With HSE06, we obtain for BaCaLaNbO6 (I-4) (remark: doubtful: it includes the strain energy of another functional's geometry) an excess enthalpy over a mechanical mixture of I4/m Ba2LaNbO6 and I4/m Ca2LaNbO6 of -5.671 meV atom⁻¹.